First-principles data

crystal & theory & remark & result \\
\hline
AuNb electrode on Al$_{2}$O$_{3}$ & r²SCAN with HSE06 band edges & a learned potential made the glass; doubtful & p-type barrier height 3.92 eV \\
Fm$\bar{3}$m BaF$_{2}$(111)/F$\bar{4}$3m CdS(111)A, coincidence cell 2 & r²SCAN+rVV10 & - & work of separation (WoS) 0.609 J/m²; minimum interfacial distance 2.37 Å; interface dipole Δ -0.358 eV \\